{"formula": "copper", "sg": "Cmcm, No. 63", "xc": "GFN1-xTB (tight binding)", "total-energy difference E − E_P63/mmc [meV atom⁻¹]": 42.89}
{"formula": "Na2O", "sg": "Fm-3m", "xc": "PBE", "total-energy difference E − E_P63/mmc [meV atom⁻¹]": -151.7}
{"formula": "Hf₂N₂S", "sg": "P3̄m1, No. 164", "xc": "SevenNet-l3i5 (machine-learned potential)", "total-energy difference E − E_P63/mmc [meV atom⁻¹]": 19.79}
{"formula": "boron nitride", "sg": "Fmm2, No. 42", "xc": "non-SCC DFTB+LJ (tight binding)", "remark": "doubtful: it includes the strain energy of another functional's geometry", "total-energy difference E − E_P63/mmc [meV atom⁻¹]": 3.83}
{"formula": "gamma-copper monobromide", "case": "zinc-blende starting geometry", "xc": "r²SCAN", "remark": "doubtful: it includes the strain energy of another functional's geometry", "total-energy difference E − E_P63/mmc [meV atom⁻¹]": -56.45}
{"formula": "CuSe", "sg": "Fm-3m", "xc": "PET-OMat-S (machine-learned potential)", "remark": "doubtful: it includes the strain energy of another functional's geometry", "total-energy difference E − E_P63/mmc [meV atom⁻¹]": 59.66}
{"formula": "rocksalt hafnium(III) nitride", "xc": "LDA", "remark": "doubtful: it includes the strain energy of another functional's geometry", "total-energy difference E − E_P63/mmc [meV atom⁻¹]": -29.02}
{"formula": "BaCO3", "sg": "C2/m", "xc": "PBE", "total-energy difference E − E_P63/mmc [meV atom⁻¹]": -73.58}
{"formula": "dicesium selenide", "sg": "P2₁/c, No. 14", "xc": "PBE", "total-energy difference E − E_P63/mmc [meV atom⁻¹]": -53.81}
{"formula": "zincblende niobium(III) nitride", "sg": "F4̄3m, No. 216", "xc": "PW91", "remark": "doubtful: it includes the strain energy of another functional's geometry", "total-energy difference E − E_P63/mmc [meV atom⁻¹]": 392.1}
{"formula": "strontium monoxide", "sg": "P6₃/mmc, No. 194", "case": "wurtzite starting geometry", "xc": "PBEsol", "total-energy difference E − E_P63/mmc [meV atom⁻¹]": -7.38}
{"formula": "NaBeAs", "sg": "F-43m", "xc": "PBEsol", "remark": "doubtful: it includes the strain energy of another functional's geometry", "total-energy difference E − E_P63/mmc [meV atom⁻¹]": 291.0}
{"formula": "carbon", "sg": "Fd3̄m, No. 227", "xc": "LDA (VWN)", "remark": "doubtful: it includes the strain energy of another functional's geometry", "total-energy difference E − E_P63/mmc [meV atom⁻¹]": -8.73}
{"formula": "white tin (elemental tin)", "xc": "SevenNet-l3i5 (machine-learned potential)", "total-energy difference E − E_P63/mmc [meV atom⁻¹]": 38.16}
{"formula": "B1 aluminium nitride", "xc": "revPBE", "remark": "doubtful: it includes the strain energy of another functional's geometry", "total-energy difference E − E_P63/mmc [meV atom⁻¹]": 63.78}
{"formula": "AgCuN", "sg": "P6̄m2, No. 187", "xc": "RPBE", "remark": "doubtful: it includes the strain energy of another functional's geometry", "total-energy difference E − E_P63/mmc [meV atom⁻¹]": -162.8}
{"formula": "hexagonal-diamond germanium", "sg": "P6₃/mmc, No. 194", "case": "starting from the lonsdaleite prototype", "xc": "WC", "remark": "doubtful: it includes the strain energy of another functional's geometry", "total-energy difference E − E_P63/mmc [meV atom⁻¹]": 5.67}
{"formula": "beta-quartz germanium oxide", "xc": "MACE-MPA-0 (machine-learned potential)", "total-energy difference E − E_P63/mmc [meV atom⁻¹]": -51.09}
{"formula": "VN", "sg": "P63/mmc", "case": "started as NiAs type", "xc": "RPBE", "remark": "doubtful: it includes the strain energy of another functional's geometry", "total-energy difference E − E_P63/mmc [meV atom⁻¹]": 39.01}
{"formula": "iron palladium", "sg": "Pm3̄m, No. 221", "xc": "MACE-MPA-0 (machine-learned potential)", "remark": "not the ground state", "total-energy difference E − E_P63/mmc [meV atom⁻¹]": 39.70}
{"formula": "titanium monoarsenide", "sg": "Fm3̄m, No. 225", "xc": "SCAN", "remark": "doubtful: it includes the strain energy of another functional's geometry", "total-energy difference E − E_P63/mmc [meV atom⁻¹]": 111.7}
{"formula": "MgZn", "sg": "P-6m2", "xc": "PBEsol", "remark": "doubtful: it includes the strain energy of another functional's geometry", "total-energy difference E − E_P63/mmc [meV atom⁻¹]": 83.88}
{"formula": "TaCu", "sg": "Pm-3m", "xc": "revPBE", "total-energy difference E − E_P63/mmc [meV atom⁻¹]": -409.1}
{"formula": "rocksalt scandium(III) nitride", "sg": "Fm3̄m, No. 225", "xc": "PBEsol", "total-energy difference E − E_P63/mmc [meV atom⁻¹]": -146.2}